{"formula": "CdBiAsO5", "sg": "P-1", "case": "-3% biaxial strain in the (001) plane", "xc": "DFT-PBEsol", "mean atomic volume [Å³ per atom]": 14}
{"formula": "TiSn3S7Te", "sg": "P3m1, trigonal", "case": "+2.4% [11-20] uniaxial strain", "xc": "rev-vdW-DF2", "mean atomic volume [Å³ per atom]": 23}
{"formula": "Ta3Nb2CrC6", "sg": "P3m1", "xc": "PET-OMat-S (machine-learned potential)", "mean atomic volume [Å³ per atom]": 11}
{"formula": "Mg2ScNi9", "sg": "R-3m, rhombohedral", "xc": "DFT (r2SCAN)", "mean atomic volume [Å³ per atom]": 13}